Computed values

Task: estimate the WC result for CsCl-type CsBr (Pm-3m).
Answer: calculated bandgap energy 4.5 eV
In experiments on it, the band gap is 7.3 eV (CsCl type, mostly low-temperature values).